Computed values

HISS gives a (001) slab of KTaO₃ (C2/c) (t_film = 10.5 Å) (remark: doubtful: it includes the strain energy of another functional's geometry) a surface energy per unit area of 0.6 J m-2.